Simulation summary

MnIr2Ni6(001) slab [No. 2], 21.6 Å thick; r²SCAN (remark: not the ground state); mean distance to the nearest neighbour: 2.454 Å; distance between the film's outermost nuclei: 20.94 Å; shortest distance between two atoms: 2.373 Å
L12 Ni3Fe [No. 221], substitutional Pd on the Fe site, substituted fraction x = 1/8; r²SCAN; density of states within about 0.4 eV of the Fermi level: 0.645 states/eV per atom; spin polarisation near the Fermi level: -60.62 %; net spin moment of the cell: 39.23 μB; largest spin moment on one atom: 3.222 μB
Hf2AsP(11-20) slab [No. 160], 7.3 Å thick; mBEEF (remark: doubtful: it includes the strain energy of another functional's geometry); surface energy: 1.66 J/m2
Sc6Al2O(111) slab [No. 225], 10.1 Å thick; r²SCAN; surface energy: 1.41 J/m2
Mg2Pd(100) slab [No. 140], 6.3 Å thick; r²SCAN; work function: 3.36 eV
VTa2Si2 [P4/mbm]; GGA-PBEsol; formation energy: -0.59 eV/atom
Ti2Ge [No. 129], substitutional Hf on the Ti site (5-fold site), substituted fraction x = 1/16; r²SCAN; density of states within about 0.4 eV of the Fermi level: 0.835 states/eV per atom
Ag5InSn [No. 123], neutral vacancy on the In sublattice, relative to the pure elements, supercell of 28 atoms; HSE (remark: doubtful: it includes the strain energy of another functional's geometry); formation energy: 1.10 eV